DFT results

When a Ga atom (with a share of the trapped electrons; neighbours O at 1.84, 1.87 and 1.89 Å; nearest metal In at 2.82 Å; 1.68 Å from the defect) at an O vacancy (charge 0; the missing O was bonded to 1 In and 2 Ga; nearest metals Ga at 1.7 Å, In at 1.9 Å, Ga at 2.4 Å, In at 3.3 Å and Ga at 3.4 Å) in a-InGaZnO4 cooled at a rate of 3 × 10¹² K/s is calculated with LAK ΔSCF on r2SCAN geometries (remark: not checked against measurements; a learned potential made the glass), the XPS chemical shift ΔE_b of the Ga 2p level relative to its mean in the defect-free film is -0.43 eV.